Calculations on orthorhombic N3 W2 Zr1 (Immm, no. 71) with WC yield an average DOS within approximately ±0.2 eV of the Fermi level of 0.453 states/eV per atom.
Calculations on LuYIn4Ga2 (Pmm2) (+3% biaxial strain in the (001) plane, other dimensions held) with PBEsol yield an average DOS within approximately ±0.2 eV of the Fermi level of 0.413 states/eV per atom, an E_strain of 16.62 meV per atom and a half-trace of the in-plane stress tensor (compression negative) of 4.121 GPa.
Calculations on BaSrHgAs2 (P3m1) with PBEsol (remark: doubtful) yield an average DOS within approximately ±0.2 eV of the Fermi level of 0.108 states/eV per atom.
With PBEsol, we obtain for Li2Co3Ni3C2 (P-4m2) an average DOS within approximately ±0.2 eV of the Fermi level of 0.739 states/eV per atom, a spin polarisation near the Fermi level of -58.67 % and a largest atomic spin magnetic moment of 0.440 Bohr magnetons.
With WC, we obtain for orthorhombic Bi1 Mn1 Sn1 (Fmmm, no. 69) (-1.5% equibiaxial strain in (010)) an average DOS within approximately ±0.2 eV of the Fermi level of 0.611 states/eV per atom, a spin polarisation near the Fermi level of -15.43 % and a largest atomic spin magnetic moment of 3.156 Bohr magnetons.
Calculations on tetragonal Mo1 Ru1 (P4/mmm, no. 123) with PBE yield an average DOS within approximately ±0.2 eV of the Fermi level of 1.081 states/eV per atom and a mean Fermi velocity ⟨v_F⟩ of 5.934 10⁵ m/s.
Calculations on Ta5W3 (Im-3m) with BLYP yield an average DOS within approximately ±0.2 eV of the Fermi level of 0.945 states/eV per atom.
Calculations on hexagonal Fe2 O1 S1 (P-6m2, no. 187) (at 10 GPa) with r2SCAN yield an average DOS within approximately ±0.2 eV of the Fermi level of 0.731 states/eV per atom, a spin polarisation near the Fermi level of -24.02 % and a largest atomic spin magnetic moment of 2.436 Bohr magnetons.
Calculations on hexagonal Ba1 S3 Ta1 (P6₃/mmc, no. 194) with r2SCAN yield an average DOS within approximately ±0.2 eV of the Fermi level of 0.281 states/eV per atom.
Calculations on trigonal Ga1 Ge2 Sb1 Te5 (P3m1, no. 156) with LDA yield an average DOS within approximately ±0.2 eV of the Fermi level of 0.300 states/eV per atom.
Calculations on B2 PtAl (Pm-3m, no. 221) with LAK yield an average DOS within approximately ±0.2 eV of the Fermi level of 0.309 states/eV per atom and a mean Fermi velocity ⟨v_F⟩ of 10.75 10⁵ m/s.
Calculations on trigonal ordered Ge₀.₆₂₅Sn₀.₃₇₅ (P3m1, no. 156) (-1% equibiaxial strain in (11-20)) with PBE+D3 yield an average DOS within approximately ±0.2 eV of the Fermi level of 0.064 states/eV per atom, an E_strain of 1.903 meV per atom and a half-trace of the in-plane stress tensor (compression negative) of -1.094 GPa.